Calculated properties

1. aqueous equilibrium [Sb(OH)6]⁻ + C2H2O4 ⇌ [Sb(C2O4)(OH)4]⁻ + 2 H2O, ligand, in any protonation state: oxalate: r2SCAN-D4/SMD//B3LYP-D4 with 12 explicit outer waters (remark: not checked against measurements, and ωB97M-V/SMD's mean absolute error on binding constants is 2.5 log units) base-10 logarithm of the equilibrium constant at 25 °C 6.0
2. monoclinic gallium oxide, Be_Ga-Ti_Ga pair, most stable configuration of each charge state: HSE06 (remark: its two charges lie on unlike sites or axes; not checked against measurements) ε(+/0) − E_v 0.67 eV, pressure coefficient of the (+1/0) transition level relative to the valence band maximum -7 meV/GPa, ∂(E_CBM − ε(+1/0))/∂P 53 meV/GPa